First-principles data

* TiNb2Zn6(10-10) surface in P6/mmm, film thickness 12.6 Å: r²SCAN ⟨d_NN⟩ 2.563 Å, height difference between the highest and lowest nuclei in the film 10.89 Å, separation of the closest pair of atoms 2.389 Å
* KSnFBr2 in P21/m, 2D form, 2L: HSE06+D3 ⟨d_NN⟩ 2.560 Å, distance between the outermost atomic planes 14.58 Å, mean spacing of neighbouring layers 8.442 Å
* NiTa2O6(100) surface in P42/mnm, film thickness 7.1 Å: HSE ⟨d_NN⟩ 1.907 Å, height difference between the highest and lowest nuclei in the film 6.771 Å, separation of the closest pair of atoms 1.806 Å
* MgLaAu4Zn2 in R-3m, (10-10) surface, 6.4 Å film: r²SCAN ⟨d_NN⟩ 2.711 Å, height difference between the highest and lowest nuclei in the film 6.088 Å, separation of the closest pair of atoms 2.554 Å
* PaCl4, (001)-oriented film, thickness ~8 Å, I replacing the outermost Cl atoms: GGA-PBEsol ⟨d_NN⟩ 2.666 Å, distance between the outermost atomic planes 7.502 Å, d_NN between a substituted site and the rest of the film 2.945 Å
* IrIn2(110) surface in Fm-3m, film thickness 11.2 Å: r²SCAN ⟨d_NN⟩ 2.712 Å, height difference between the highest and lowest nuclei in the film 8.972 Å, separation of the closest pair of atoms 2.679 Å
* ZrPtPd2 in Cmcm, (001) surface, 9.2 Å film: r²SCAN ⟨d_NN⟩ 2.730 Å, height difference between the highest and lowest nuclei in the film 6.981 Å, separation of the closest pair of atoms 2.695 Å
* Sb2CrS6 in C2/m, sheet, 2 layers: r2SCAN+rVV10 ⟨d_NN⟩ 2.469 Å, distance between the outermost atomic planes 8.903 Å, mean spacing of neighbouring layers 5.869 Å